First-principles data

Crystal, Space group, Theory, V/N [Å3/atom]
Mn5Sb4, I4/m, DFT-r2SCAN, 22.5